{"formula": "amorphous InGaZnO₄ quenched at 270 K/ps", "case": "O atom (bonded to 1 Ga and 2 Zn; to 2 Ga and 2 Zn without the defect; 3.16 Å from the defect) at an O vacancy (charge +2; the missing O was bonded to 1 In, 1 Ga and 1 Zn; nearest metals Zn at 2.1 Å, In at 2.5 Å, Ga at 3.0 Å, Ga at 3.1 Å and Ga at 3.5 Å)", "xc": "HSE06 on r²SCAN geometries", "remark": "such values missed their lab check; a learned potential made the glass", "¹⁷O quadrupolar coupling constant C_Q [MHz]": 4.93}